the (0 0 1) CdI surface (C2/m, #12) was studied in r²SCAN+D4, where its ionization energy equals 5.71 eV.
HfO2: polar orthorhombic HfO2 with 2 H added, in charge state +2, structure 683e0c was studied in PBEsol, where its energy from the start equals -0.65 eV.
Y2PBr2 (R-3m) was studied in rev-vdW-DF2, where its density equals 4.55 g/cm³, its energy above competing phases equals -74 meV/atom and its states at Fermi level equals 0.26 per eV per atom.
Within DFT-PBE, the (10-12) BePt surface (P6$_3$/mmc, #194) is found to have a surface energy of 1.53 J/m².